{"formula": "InGaZnO4 with an amorphous structure", "case": "O atom (bonded to 2 In and 2 Zn; 3.96 Å from the defect) at an O vacancy (charge 0; the missing O was bonded to 1 In and 3 Zn; nearest metals In at 1.5 Å, Zn at 2.0 Å, Zn at 2.1 Å, Zn at 2.2 Å and Ga at 3.9 Å)", "xc": "LAK on r2SCAN geometries", "remark": "such values missed their lab check; a learned potential made the glass", "¹⁷O NMR quadrupolar coupling parameter C_Q [MHz]": 2.98}